Crystal  Space group  Functional  net magnetic moment μ [μB/atom]
MoVTe2Se2  P3m1, No. 156  LDA  0.11